First-principles data

[SOGGA] Ti5CuSb2 in No. 15: density of states within about 0.4 eV of the Fermi level = 1.185 states/eV per atom
[r2SCAN] Zr5Ti3N8 in No. 10: density of states within about 0.4 eV of the Fermi level = 0.372 states/eV per atom
[HSE06] PtAg5 in No. 123, neutral Ag vacancy (site 3 of 3), supercell size: 24 atoms: density of states within about 0.4 eV of the Fermi level = 0.273 states/eV per atom
[r2SCAN] Mo7Cr in R-3m, W substituting for Cr, 1 in 4: density of states within about 0.4 eV of the Fermi level = 0.653 states/eV per atom
[r2SCAN+rVV10] Y2Cr2CSi2 in C2/m: density of states within about 0.4 eV of the Fermi level = 0.455 states/eV per atom
[r2SCAN] ScHf2ZrN4 in P2/m, S substituting for N (next to 3 Hf, 1 Sc and 2 Zr), 1 in 16: density of states within about 0.4 eV of the Fermi level = 0.280 states/eV per atom
[WC] HfNb17C15 in No. 8: density of states within about 0.4 eV of the Fermi level = 0.332 states/eV per atom
[HSE06] dizirconium carbide in No. 164: density of states within about 0.4 eV of the Fermi level = 0.516 states/eV per atom